Compound; Symmetry; Case; Functional; Result
otherwise H-covered Si(001)-2×1; -; "band of the wag of SiH2 bonded to two Si (mixed with the bend of SiH bonded to Cl and two Si; one mode per cell) at the reacting site before the step Cl* + H* → HCl(g) (with both atoms from the first of two neighbouring top atoms that aren't dimerised (SiH-Cl and SiH-H); each site atom also has an outer H), 2.4 nm² cell"; GGA-PBEsol; harmonic normal-mode frequency 617 cm⁻¹
α-quartz SiO2; P3221, No. 154; H_{i}–Zr_{Si} pair, charge -1, C1 symmetry, local vibrational mode: the 2nd highest of 4; RPBE at r²SCAN's lattice; harmonic wavenumber for a supercell of 72 lattice sites with single-k-point sampling 1472 cm⁻¹